DFT results

Calculations on the reaction O-H* + Hf(NO3)4 → O-Hf(NO3)3* + HNO3 on amorphous SiO2 with 4.1 OH per nm² (1.45 nm² cell, gas at 10 Pa) with transition-state theory on HSE06-D3(BJ)//r2SCAN+rVV10 (remark: r2SCAN+rVV10 missed its lab check on sticking probabilities; one patch of a glass that a learned potential made; the slab has a lower form) yield a log₁₀ of the net reaction rate per surface site (s⁻¹) at 150 °C, side reactions ignored of 0.6, a log₁₀ of the net reaction rate per surface site (s⁻¹) at 250 °C, side reactions ignored of 0.1, a log₁₀ of the net reaction rate per surface site (s⁻¹) at 350 °C, side reactions ignored of -0.3 and a log₁₀ of the net reaction rate per surface site (s⁻¹) at 450 °C, side reactions ignored of -0.5.

With transition-state theory on rev-vdW-DF2//r2SCAN+rVV10, we obtain for the reaction RuCpEt(CO)2 → Ru(C5H5)Et(CO)* + CO* (RuCpEt(CO)2 = dicarbonyl(cyclopentadienyl)(ethyl)ruthenium) at a full inhibitor layer of bis(dimethylamino)dimethylsilane (bound by SiMe2(NMe2)2 → SiC6H17N2* + ½ H2; 1.9 per nm²), less one molecule per cell, on bare Ru(0001) (1.57 nm² cell, gas at 10 Pa) (remark: not checked against measurements; an unconfirmed saddle; with estimated vibrations) a log₁₀ of the net reaction rate per surface site (s⁻¹) at 150 °C, side reactions ignored of 4.2, a log₁₀ of the net reaction rate per surface site (s⁻¹) at 250 °C, side reactions ignored of 4.2 and a log₁₀ of the net reaction rate per surface site (s⁻¹) at 350 °C, side reactions ignored of 4.1.

With transition-state theory on rev-vdW-DF2//r2SCAN+rVV10, we obtain for the reaction [C4H7O]* + Mo(PhEt)2 → [C4H7O]Mo(PhEt)* + PhEt (Mo(PhEt)2 = bis(ethylbenzene)molybdenum) at a full inhibitor layer of butanal (bound by butanal → C4H7O* + ½ H2; 4.0 per nm²) on bare W(110) surface (1.48 nm² slab cell, gas phase at 10 Pa) (remark: not checked against measurements; a structure isn't fully relaxed; from a constrained structure, not a true saddle; the separated products may be too high; with estimated vibrations) a log₁₀ of the net reaction rate per surface site (s⁻¹) at 150 °C, side reactions ignored of -18.0, a log₁₀ of the net reaction rate per surface site (s⁻¹) at 250 °C, side reactions ignored of -15.2 and a log₁₀ of the net reaction rate per surface site (s⁻¹) at 350 °C, side reactions ignored of -13.2.

With transition-state theory on HSE06-D3(BJ)//r2SCAN+rVV10, we obtain for the reaction O-H* + MoOCl4 → O-MoOCl3* + HCl at a full inhibitor layer of aniline (bound by aniline + OH* → C6H6N* + H2O; 4.5 per nm²) on amorphous Al2O3 with 7.2 OH per nm² (1.11 nm² cell, gas at 10 Pa) (remark: not checked against measurements; from a constrained structure, not a true saddle; its electronic state is in doubt; one patch of a glass that a learned potential made; the adsorbed precursor is ionized, so this holds only at about one per cell; the slab has a lower form; with estimated vibrations) a log₁₀ of the net reaction rate per surface site (s⁻¹) at 250 °C, side reactions ignored of -21.9, a log₁₀ of the net reaction rate per surface site (s⁻¹) at 400 °C, side reactions ignored of -17.1 and a log₁₀ of the net reaction rate per surface site (s⁻¹) at 550 °C, side reactions ignored of -14.1.

With transition-state theory on optB88-vdW//r2SCAN+rVV10, we obtain for the reaction [C2F3O2]* + Hf(NMe2)4 → NMe2* + [C2F3O2]Hf(NMe2)3 (Hf(NMe2)4 = tetrakis(dimethylamido)hafnium) at a full inhibitor layer of CF3COOH (bound by CF3COOH + NH2* → C2O2F3* + NH3; 3.4 per nm²), less one molecule per cell, on amorphous Si3N4 surface with 4.3 NH2 nm⁻² and 4.3 NH nm⁻² (1.16 nm² slab cell, gas phase at 10 Pa) (remark: not checked against measurements; an unconfirmed saddle; its edge-sharing tetrahedra may be unusually reactive; one patch of a glass that a learned potential made; the slab has a lower form; with estimated vibrations) a log₁₀ of the net reaction rate per surface site (s⁻¹) at 150 °C, side reactions ignored of -19.8, a log₁₀ of the net reaction rate per surface site (s⁻¹) at 250 °C, side reactions ignored of -17.1 and a log₁₀ of the net reaction rate per surface site (s⁻¹) at 350 °C, side reactions ignored of -15.3.